Calculations on an ordered monolayer of the thiol C18H38S (R-SH → RS* + ½ H2, R = octadecyl) on bare Nb(110) (3.72 molecules per nm², 2 per cell) with rev-vdW-DF2 (remark: this kind of calculation missed its lab check; such tilts were far too large) yield a mean tilt of the tails from the surface normal of 47.5 degrees.